According to transition-state theory on r2SCAN+rVV10 (no better than guessing on published processes), the initial uptake of dicarbonyl(methylcyclopentadienyl)(nitrosyl)molybdenum with no inhibitor on clean W(110) vs. a-Si3N4, σ(NH2) = 4.3 nm⁻², σ(NH) = 4.3 nm⁻² (precursor at 10 Pa) (remark: this method missed its lab check on sticking probabilities; first steps on ideal surfaces, not a film's selectivity; one patch of a glass that a learned potential made; the slab has a lower form; this approach missed its lab check on selectivity; uptake on W(110) may be too high) has a log10 of the W(110)/Si3N4 uptake rate ratio at 150 °C of 11.4, a log10 of the W(110)/Si3N4 uptake rate ratio at 250 °C of 10.3 and a log10 of the W(110)/Si3N4 uptake rate ratio at 350 °C of 9.5.